DFT results

Calculations on [Hg(NH3)6]²⁺ in aqueous solution (octahedral, spin multiplicity 1) with ωB97M-V/SMD//B3LYP-D4 with no outer waters yield a HOMO energy of -9.411 eV, a LUMO energy (may be a diffuse state) of 0.461 eV, a continuum solvation energy of -729.2 kJ/mol and a dipole moment (about the center of mass) of 0.01 D.
With r2SCAN on HSE06 geometries, we obtain for Mg on Ga's site next to a vacancy of Ga in wurtzite GaN in P63mc (charge -1, spin 3/2, about C1 symmetry, nucleus: Ga with 4 N at 1.89 to 1.96 Å, 1.89 Å from the atom with the most spin) a quadrupole coupling eQVzz/h of ⁶⁹Ga of -12.5 MHz and a net spin on the atom (in its Voronoi cell) of -0.004 electrons.
Calculations on B3-type GaN with Y at 50% cation-site occupancy (fully relaxed Ga24Y24N48 supercell, one special quasi-random structure) with r2SCAN+rVV10 yield a volume per cation site of 28.77 Å³.
With r2SCAN meta-GGA, we obtain for an O atom (bonded to 1 In, 2 Ga and 1 Zn; 3.38 Å from the defect) at interstitial H (charge -1; as a hydroxyl; nearest metals Ga at 2.4 Å, Zn at 2.7 Å, Ga at 2.9 Å, In at 3.1 Å and In at 3.2 Å) in a-In–Ga–Zn–O with cation ratio In:Ga:Zn = 1:3:2 (remark: such values missed their lab check; a learned potential made the glass; metals trap two of the electrons, and in HSE06 such forms are almost never as stable as charge +1; includes a lasting rearrangement of the glass) a quadrupole coupling C_Q of ¹⁷O of 3.05 MHz and a field-gradient asymmetry η of 0.84.
With r2SCAN meta-GGA, we obtain for an O atom (bonded to 2 In and 2 Zn; to 1 In and 3 Zn without the defect; 2.62 Å from the defect) at an O vacancy (charge +2; the missing O was bonded to 2 In and 2 Zn; nearest metals In at 2.2 Å, Zn at 2.5 Å, Zn at 2.5 Å, In at 2.7 Å and In at 3.2 Å) in a-In-Zn-O (cation ratio In:Zn = 1:3) (remark: such values missed their lab check; a learned potential made the glass) a quadrupole coupling C_Q of ¹⁷O of 3.50 MHz and a field-gradient asymmetry η of 0.39.
With ωB97M-V//r2SCAN+rVV10, we obtain for B2H6 on the clean bixbyite In2O3(111) surface (adsorbed without dissociation, 0.56/nm²) (remark: not checked against measurements; at best metastable, as a reacted form is lower in r2SCAN+rVV10) an adsorption energy (negative if bound) of -0.58 eV.
Calculations on an O atom (bonded to 2 Ga and 1 Zn at 1.78 to 2.00 Å) in a-In–Ga–Zn–O with cation ratio In:Ga:Zn = 2:3:1 (melt-quench model no. 1, without defects) with HSE06 on r2SCAN geometries (remark: such values missed their lab check; a learned potential made the glass) yield a quadrupole coupling C_Q of ¹⁷O of -3.96 MHz.
Calculations on the etch step (*O)2Si(CH3)2 + HF(g) + H2O(g) → (*O)SiF(CH3)2 + *OH + H2O(g) (HF breaking the Si-O back bond, with H2O as the proton's relay) on amorphous SiO2 with 4.1 Si-CH3 per nm² (at the Si that starts bonded to O at 1.64, O at 1.65, C at 1.84 and C at 1.85 Å, whose 1.65 Å bond breaks, 1.45 nm² cell) with transition-state theory on RPBE//r2SCAN+rVV10 (remark: r2SCAN+rVV10 missed its lab check on barriers; a lower adsorbed state, with the proton already passed, may exist; may include the release of crowding strain; one patch of a glass that a learned potential made; one site of one small amorphous model) yield a log10 of the rate constant of crossing the barrier in s⁻¹ (from the adsorbed state, 25 °C) of -13.7, a log10 of the rate constant of crossing the barrier in s⁻¹ (from the adsorbed state, 250 °C) of -3.3 and a log10 of the rate constant of crossing the barrier in s⁻¹ (from the adsorbed state, 600 °C) of 2.2.
Calculations on the gas-phase ligand exchange Cu(Me-amd) + SiH3N(CH3)2 → Cu(N(CH3)2) + SiH3N(C(CH3)(NCH3))(CH3) (Me-amd: N,N'-dimethylacetamidinate) with transition-state theory with Eckart tunneling on PBE0-D3(BJ)//ωB97X-D3(BJ) (remark: not checked against measurements; in ωB97M-V at 300 °C it's limited by the products' separation, so only an upper bound; overstated, as the saddle lies below the reactants) yield a log10 of the rate constant in cm³ molecule⁻¹ s⁻¹ (100 °C, high-pressure limit) of -19.4, a log10 of the rate constant in cm³ molecule⁻¹ s⁻¹ (200 °C, high-pressure limit) of -17.3, a log10 of the rate constant in cm³ molecule⁻¹ s⁻¹ (300 °C, high-pressure limit) of -16.0 and a log10 of the rate constant in cm³ molecule⁻¹ s⁻¹ (400 °C, high-pressure limit) of -15.1.
With r2SCAN meta-GGA, we obtain for Ni-doped Σ9 (221)[1-10] symmetric tilt grain boundary of fcc Cu (0.77 nm² per solute atom) (remark: this method missed its lab check) a segregation energy from a substitutional site in bulk Cu (negative if bound) (most stable site) of 0.00 eV.
Calculations on the ligand exchange [Co(H2O)6]²⁺ + C3H6NO2⁻ ⇄ [Co(C3H6NO2)(H2O)4]⁺ + 2 H2O in aqueous medium (ligand, in any protonation state: L-alaninate) with r2SCAN-D4/SMD//B3LYP-D4 with no outer waters (remark: the same calculation in ωB97M-V/SMD missed its lab check; the method's mean absolute error on like measurements is 8.8 log units) yield a log10 of the binding constant at 25 °C of 13.9.
Calculations on a surface Ru atom (bonded to 9 Ru, and to Cl of the adsorbate; 1.2 Å below the adsorbate-free surface's top heavy atom; one of 2 alike) beside intact adsorbed HfCl4 on Ru(0001), with a quarter layer of O in hcp hollows (2×2) (coverage 0.99 per nm²) with r2SCAN on r2SCAN+rVV10 geometries yield a Bader charge of Ru (ground state) of 0.11 e and a Bader charge of Ru (with the core hole, counting its charge) of -0.19 e.